First-principles data

According to HSE06 on r²SCAN geometries, an In atom (bonded to 6 O at 2.10 to 2.27 Å) in InGaZnO<sub>4</sub> in the amorphous state (defect-free, quenched sample 6) (remark: such values missed their lab check, which had only other elements; a learned potential made the glass) has a ¹¹⁵In C_Q of -166 MHz.